Calculated properties

PBE run on Mn1 Ni1 Pd1 [Imm2] finished: net magnetic moment = 0.00 μB/atom
r2SCAN run on Lu1 Ru1 Th1 [Pnma] finished: net magnetic moment = 0.00 μB/atom
PBE run on K2BaSnSe4 [Fddd] finished: net magnetic moment = 0.00 μB/atom
r2SCAN run on CaInGe [P63/mmc] finished: net magnetic moment = 0.00 μB/atom
PBE run on Gd2Cu7 [Cmcm] finished: net magnetic moment = 0.00 μB/atom
r2SCAN run on B4 Be4 Ti1 W1 [Cmmm] finished: net magnetic moment = 0.00 μB/atom
r²SCAN+rVV10 run on K2 Mo3 Te6 W3 [P2_1/m] finished: net magnetic moment = 0.00 μB/atom
PBEsol run on Cu1 Ga4 Mg1 S8 [P1] (remark: the magnetic order is undecided) finished: net magnetic moment = 0.00 μB/atom
r²SCAN+rVV10 run on Cr2 O6 Ti1 [P2_1] finished: net magnetic moment = 0.44 μB/atom
r²SCAN0 run on HeCs2SiF6 [Immm] finished: net magnetic moment = 0.00 μB/atom
r²SCAN+rVV10 run on K2 S3 Ti1 [C2/c] finished: net magnetic moment = 0.00 μB/atom
r2SCAN run on WBeB [P4/nmm] finished: net magnetic moment = 0.00 μB/atom
HSE06 run on Ag1 Ba1 P1 [P6_3/mmc] finished: net magnetic moment = 0.00 μB/atom
r2SCAN run on Fe1 H3 Mn1 Ni1 [Cmmm] finished: net magnetic moment = 1.07 μB/atom
r²SCAN+rVV10 run on As1 Cs1 F6 [R-3] finished: net magnetic moment = 0.00 μB/atom
r2SCAN run on Ba2Pt [R-3m] finished: net magnetic moment = 0.00 μB/atom
r²SCAN+rVV10 run on Ba2ThO4 [Pbam] finished: net magnetic moment = 0.00 μB/atom
r2SCAN run on N3 Rb1 Zr2 [I4/mmm] finished: net magnetic moment = 0.00 μB/atom
PBE run on Ir1 Sn1 [P6/mmm] finished: net magnetic moment = 0.00 μB/atom
r²SCAN+rVV10 run on GdCuGa3 [I4mm] (remark: the magnetic order is undecided) finished: net magnetic moment = 1.42 μB/atom
r²SCAN+U run on GaCrO3 [R3c] finished: net magnetic moment = 0.60 μB/atom
PBE run on Li1 Rh2 Sc1 [Fm-3m] finished: net magnetic moment = 0.00 μB/atom
HSE06 run on Cs2AgF6 [I4/mmm] finished: net magnetic moment = 0.00 μB/atom
r²SCAN+rVV10 run on Li2Tl2GeTe4 [Fmm2] finished: net magnetic moment = 0.00 μB/atom